{"formula": "ScIn5N6", "sg": "P-4m2", "xc": "PET-OMat-S (machine-learned potential)", "volume [Å³ per atom]": 16}
{"formula": "Pt2B", "sg": "P63/mmc, no. 194", "case": "+0.75% biaxial strain in the (0001) plane", "xc": "r2SCAN+SOC", "density of states within about 0.2 eV of the Fermi level [states/eV per atom]": 0.539, "energy relative to the unstrained cell [meV/atom]": 1.494, "mean in-plane stress, positive in tension [GPa]": 2.497}